{"compound": "HBr/Nb(110), clean surface", "system": "coverage 0.81 per nm², intact", "method": "r²SCAN+rVV10", "remark": "at best metastable, as a reacted form is lower in r2SCAN+rVV10", "net atoms-in-molecules (Bader) charge on the adsorbate [e]": -0.06, "change in surface work function due to the adsorbate [eV]": -0.47}
{"compound": "acid-hydrolytic Si-H bond rupture in the SiH2(GeH3)-H cluster of SiGe with H3O⁺ in water", "system": "3 further explicit waters, etchant at 1 mol/L, direct path with no adduct", "method": "DLPNO-CCSD(T)/CBS//B3LYP-D4 plus ωB97M-V/SMD solvation", "remark": "this method missed its lab check; probably too high, as the hydronium must stay beside the bond", "Gibbs energy change ΔG for forming the prereaction complex from the separated reactants at 25 °C [kJ mol⁻¹]": 35.0, "G(TS) − ΣG(isolated reactants) at 25 °C for Si–O formation and Si–H scission with transfer of 3 H [kJ mol⁻¹]": 141.7, "Gibbs energy ΔG of the post-reactive complex relative to the reactants at infinite separation (25 °C) [kJ mol⁻¹]": -11.3}
{"compound": "clean Rh(111)", "system": "ordered monolayer of the carboxylic acid C5H10O2 (R-COOH → RCOO* + ½ H2, R = butyl), 4.6 molecules per nm², 2 per cell", "method": "BEEF-vdW on rev-vdW-DF2 geometries", "remark": "this kind of calculation missed its lab check; such changes were mostly too negative", "overlayer-induced change in work function ΔW [eV]": -1.46}
{"compound": "amorphous InGaZnO4 of low density (5.24 g/cm³)", "system": "Ga atom (bonded to 4 O; 2.53 Å from the defect) at an O vacancy with one H 2.1 Å away (charge -1; as H on metal; the missing O was bonded to 2 Ga and 1 Zn; the metals nearest to the vacant site are Ga at 1.4 Å, Ga at 1.4 Å, Zn at 1.9 Å, Ga at 3.8 Å and In at 3.8 Å)", "method": "r2SCAN", "remark": "not checked against measurements; a learned potential made the glass; metals trap two of the electrons, and in HSE06 such forms are almost never as stable as charge +1; without the cell's charged background, about 0.2 eV higher per unit of positive charge; with the core hole its sign may differ", "initial-state Ga 1s core-level binding energy shift relative to the Ga average in the defect-free film [eV]": -0.05, "ΔEB(Ga 1s, initial state) with respect to the same site in the defect-free cell [eV]": -0.07}
{"compound": "gaseous CaS", "system": "name: calcium monosulfide", "method": "binary-encounter-Bethe (BEB) theory on G0W0 levels//ωB97X-D3(BJ)", "remark": "not checked against measurements", "⟨σ_ion v⟩ for Maxwellian electrons at kT_e = 2 eV [m³/s]": 4.8e-15, "⟨σ_ion v⟩ for Maxwellian electrons at kT_e = 3 eV [m³/s]": 1.9e-14, "⟨σ_ion v⟩ for Maxwellian electrons at kT_e = 5 eV [m³/s]": 6.4e-14, "⟨σ_ion v⟩ for Maxwellian electrons at kT_e = 10 eV [m³/s]": 1.8e-13}
{"compound": "clean AlN(11-20)", "system": "neutral Ca atom on Al's site, 1.07 nm² cell", "method": "r²SCAN+rVV10", "remark": "includes a rearrangement of the surface", "change in the cell's outward dipole (with Ca in the top atomic layer, from the slab with Ca in the fifth atomic layer) [e Å]": 0.43, "change in the cell's outward dipole (with Ca in the second atomic layer, from the slab with Ca in the fifth atomic layer) [e Å]": 0.17, "change in the cell's outward dipole (with Ca in the third atomic layer, from the slab with Ca in the fifth atomic layer) [e Å]": 0.12, "change in the cell's outward dipole (with Ca in the fourth atomic layer, from the slab with Ca in the fifth atomic layer) [e Å]": 0.34}
{"compound": "the reactant complex of the gas-phase oxidative addition NbCp(CO)3 + SiH2Cl2 → NbH(SiHCl2)Cp(CO)3", "system": "singlet", "method": "PW6B95-D3(BJ)//ωB97X-D3(BJ)", "remark": "not checked against measurements", "enthalpy minus the summed enthalpies of the isolated reactants, all at 298 K [kJ mol⁻¹]": -63.8}
{"compound": "dangling bond on a germanium atom with two Ge and one O nearest neighbors, in the vicinity of the Al2O3/Ge(001) interface", "system": "0.3 Å into the Ge from interface 2, the lower (001) face of Ge against Al2O3, total charge 0, reaction: Ge-H + HF → Ge-F + H2", "method": "HSE06", "remark": "one path at one site in one model; not checked against measurements", "transition-state energy relative to the isolated neutral passivated site and gas-phase HF [eV]": 1.74, "ΔE(∞), reactants and products each at infinite separation [eV]": 0.18}